crystal & space group & case & functional & remark & result \\
\hline
Li2K2TeSe & #26 & - & r2SCAN+rVV10 & - & formation energy -1.29 eV per atom \\
SbTeCl & C2/m & - & r2SCAN+D3(BJ) & - & lowest optical phonon at the zone centre (negative if imaginary) 38.78 cm⁻¹ \\
Al2PtPd & P4/mmm & - & DFT-PBEsol & - & bulk modulus 186 GPa \\
V3TiC4 & #221 & - & PET-OMAD-S (machine-learned potential) & - & shear modulus (Hill average) 174.2 GPa; Young's modulus (Hill average) 431.8 GPa; highest zone-centre vibration of the computed cell 679.2 cm⁻¹; energy of mixing from TiC and VC in the Fm-3m structure 3.944 meV/atom; Poisson's ratio (Hill average) 0.239; longitudinal speed of sound in a polycrystal 9.409 km/s \\
CdSb2 & #164 & - & DFT-PBEsol & - & resistivity at 300 K 20.8 μΩ cm \\
HgP2 & I4122 & - & SOGGA & - & density of states within about 0.2 eV of the Fermi level 0.071 states/eV per atom \\
Zr3SiO & #63 & - & DFT-r2SCAN & without LO-TO splitting & highest zone-center phonon frequency 449 cm⁻¹ \\
MgO2 (magnesium peroxide) & #58 & - & HSE06+BSE & - & binding energy of the lowest direct exciton 2.822 eV; refractive index at 589 nm with excitons 1.715 \\
KIBr2 & #166 & - & AM05 & - & hole mass (harmonic mean over directions) 1.266 m_e; shear modulus (Hill average) 3.06 GPa; Young's modulus (Hill average) 8.43 GPa; elastic constant C11 19.79 GPa; elastic constant C12 14.51 GPa \\
In2ScN3 & #164 & biaxial ε∥ = -2.25%, (0001) plane & SevenNet-0 (machine-learned potential) & - & energy relative to the unstrained cell 13.69 meV/atom; mean in-plane stress, positive in tension -7.961 GPa \\
MgAs2S6 & #12 & - & DFT-HSE06 & doubtful: the k-points may have missed a band edge, or a crossing of bands & theoretical band gap 0.16 eV \\
CuZr2As4 & #115 & biaxial ε∥ = +1.5%, (001) plane & DFT-PBEsol & - & lowest optical phonon at the zone centre (negative if imaginary) 88.00 cm⁻¹ \\